When Li on Pb's site in rock-salt PbTe (Fm-3m) (in the growth that favours it most) is calculated with r2SCAN+rVV10 with HSE06 band edges, the formation energy with Fermi level at valence band top (charge +1) is 1.06 eV, the formation energy with Fermi level at valence band top (charge 0) is 0.50 eV and the formation energy with Fermi level at valence band top (charge -1) is 0.50 eV. We ran r2SCAN with HSE06 band edges on the Sn_{Ga} defect in Cu3Ga3SiSe8 (#81) (2g position, fractional coordinates 0, 0.5, 0.74, growth environment where the defect forms most readily) and found that its formation energy with Fermi level at valence band top (charge +1) is -0.33 eV, its formation energy with Fermi level at valence band top (charge 0) is 1.00 eV and its formation energy with Fermi level at valence band top (charge -1) is 2.64 eV. We ran r2SCAN+rVV10 with HSE06 band edges on Nd on Sn's site in alpha-SnO (in the growth that favours it most) (remark: further charges may be stable) and found that its formation energy with Fermi level at valence band top (charge +1) is 1.71 eV and its formation energy with Fermi level at valence band top (charge 0) is 1.97 eV. We ran r2SCAN+rVV10 with HSE06 band edges on Ca on La's site in LaMg3Bi3 (R-3) (in the growth that favours it most) and found that its formation energy with Fermi level at valence band top (charge 0) is 0.63 eV and its formation energy with Fermi level at valence band top (charge -1) is 0.64 eV. When O vacancy in BaNiO2 (Cmcm) (in the growth that favours it most) is calculated with r2SCAN with HSE06 band edges, the formation energy with Fermi level at valence band top (charge +1) is -0.05 eV, the formation energy with Fermi level at valence band top (charge 0) is 1.20 eV and the formation energy with Fermi level at valence band top (charge -1) is 3.12 eV. We ran r2SCAN with HSE06 band edges on the Sn_{Bi} defect in Bi3In5S12 (#12) (4i site at (0.45, 0, 0.29), under the growth conditions most favorable for the defect) and found that its formation energy with Fermi level at valence band top (charge +1) is -0.29 eV, its formation energy with Fermi level at valence band top (charge 0) is 0.69 eV and its formation energy with Fermi level at valence band top (charge -1) is 1.41 eV. We ran r2SCAN with HSE06 band edges on the N_{Se} defect in LaCuSe2 (#14) (4e site, x = 0.09, y = 0.72, z = 0.5, in the growth limit that most favours the defect) and found that its formation energy with Fermi level at valence band top (charge +1) is 4.17 eV, its formation energy with Fermi level at valence band top (charge 0) is 3.66 eV and its formation energy with Fermi level at valence band top (charge -1) is 3.68 eV. We ran r2SCAN+rVV10 with HSE06 band edges on the As_{Se} defect in Ba3P2Se8 (#14) (4e site, x = 0.12, y = 0.55, z = 0.15, in the growth limit that most favours the defect) and found that its formation energy with Fermi level at valence band top (charge +3) is 1.71 eV, its formation energy with Fermi level at valence band top (charge +2) is 1.59 eV, its formation energy with Fermi level at valence band top (charge +1) is 1.67 eV, its formation energy with Fermi level at valence band top (charge 0) is 2.50 eV and its formation energy with Fermi level at valence band top (charge -1) is 3.37 eV. We ran r2SCAN+rVV10 with HSE06 band edges on the N_{Se} defect in ordered MgTe0.5Se0.5 (#156) (at the allowed chemical potentials that minimize its formation energy) (remark: further charges may be stable) and found that its formation energy with Fermi level at valence band top (charge +1) is 2.90 eV, its formation energy with Fermi level at valence band top (charge 0) is 2.20 eV and its formation energy with Fermi level at valence band top (charge -1) is 2.74 eV. We ran r2SCAN+rVV10 with HSE06 band edges on the F_{Se} defect in K2ThSeS2 (#12) (at the allowed chemical potentials that minimize its formation energy) (remark: further charges may be stable) and found that its formation energy with Fermi level at valence band top (charge +1) is -1.96 eV. We ran r2SCAN+rVV10 with HSE06 band edges on the Ge_{As} defect in BaAgAs (#194) (at the allowed chemical potentials that minimize its formation energy) and found that its formation energy with Fermi level at valence band top (charge 0) is 0.41 eV and its formation energy with Fermi level at valence band top (charge -1) is 0.41 eV. We ran r2SCAN with HSE06 band edges on the Y_{i} defect in YAgSe2 (#19) (at the allowed chemical potentials that minimize its formation energy) (remark: further charges may be stable; From another starting structure this defect rearranged the whole cell, so a lower form exists, its energies are upper limits, and its levels may be wrong) and found that its formation energy with Fermi level at valence band top (charge +3) is 0.04 eV, its formation energy with Fermi level at valence band top (charge +2) is 1.43 eV, its formation energy with Fermi level at valence band top (charge +1) is 3.19 eV and its formation energy with Fermi level at valence band top (charge 0) is 5.02 eV.